formula	space group	method	Hill shear modulus [GPa]	Hill Young's modulus E<sub>H</sub> [GPa]	maximum phonon frequency at Γ (simulation cell) [cm⁻¹]	ν<sub>VRH</sub>	longitudinal sound speed in the polycrystalline material [km/s]	S-wave velocity of the polycrystalline material [km/s]
Al<sub>2</sub>AsBi<sub>3</sub>In<sub>2</sub>	Pmm2	LDA	23.39	60.25	317.6	0.288	3.459	1.888